Calculations on Ge1 Li1 Nb1 Ru1 [F-43m] (on the lattice of LiNbRuSi) with r²SCANh yield a calculated energy band gap of 1.03 eV. Calculations on In1 Pt1 Si1 [P4/nmm] with MACE-MPA-0 (machine-learned potential) yield a mean atomic volume of 19.1 Å³ per atom. With r²SCAN+SOC, we obtain for Cu1 Rh1 Sc2 [Fm-3m] a formation enthalpy of -0.67 eV/atom. With PET-OMat-S (machine-learned potential), we obtain for MgCd3Se2Te2 [P3m1] a formation enthalpy of -0.64 eV/atom.